Formula, Space group, Functional, Remark, Magnetic moment [μB per atom]
Sc2O2S, P63/mmc, rev-vdW-DF2, -, 0.00
La2Ga2I, P6_3/mmc, r2SCAN+rVV10, -, 0.00
SnAsI, Pnma, rev-vdW-DF2, -, 0.00
DyRh2Sn, Fm-3m, r2SCAN, 4f moments left out, 0.18
ZrNb6Zn, P4mm, r2SCAN, -, 0.00
BiInO3, Pna2_1, r2SCAN, -, 0.00
TiN, -, r2SCAN, -, 0.00
KNaMg2F6, Amm2, r2SCAN, -, 0.00
K2Cu2TiS4, P42/mcm, r2SCAN, -, 0.00
LiMgBO3, C2/c, r2SCAN, -, 0.00
LaAlTeO6, P312, r2SCAN, -, 0.00
NaGaSi2N4, I-4, r2SCAN+rVV10, -, 0.00
CsSbO3, R-3, r2SCAN, -, 0.00
PtGeSe, Pca2_1, r2SCAN, -, 0.00
NaGe2H2(OH), R-3m, r2SCAN+rVV10, -, 0.00
TiSb2, I4/mcm, r2SCAN, -, 0.00